DFT results

RbCaSbCl6 [P312]; optB86b-vdW (remark: doubtful); harmonic average of the effective mass of holes over crystal directions: 4.623 m_e
Na2YBiO4 [P2/m]; WC; harmonic average of the effective mass of holes over crystal directions: 1.000 m_e
In5GaAsP3Sb2 [P1]; LDA; V/N: 27.1 A^3/atom
Ti4N3 [Cmmm]; GFN1-xTB (tight binding); V/N: 10.5 A^3/atom
Nb5Cr [Cmmm], at 20 GPa; HSE; average DOS within approximately ±0.2 eV of the Fermi level: 0.876 states/eV per atom
Pt2SeS [Fmmm], -2.25% uniaxial strain along [100], other dimensions held; LDA; computed energy gap: 0.20 eV
Sn2NbTe2 [I4/mmm]; r2SCAN+D3(BJ); K0: 47 GPa
Cu5Si [P-62m]; SevenNet-l3i5 (machine-learned potential); formation energy: -0.06 eV atom⁻¹
MoCo [P4/mmm], on the lattice of MoIr; r²SCAN (remark: without LO-TO splitting); highest optical phonon frequency at Γ: 218 cm⁻¹
NiPSe [P3m1]; rVV10; formation energy: -0.12 eV atom⁻¹
CoAgTe4 [P2/m], at 1 GPa; HISS; lowest zone-center optical phonon frequency (negative if imaginary): 64.88 cm⁻¹
NaZn2GaO4 [I-42m], +1% biaxial strain in the (110) plane; PBEsol+U; E_strain: 1.091 meV atom⁻¹; mean in-plane stress (negative in compression): 1.713 GPa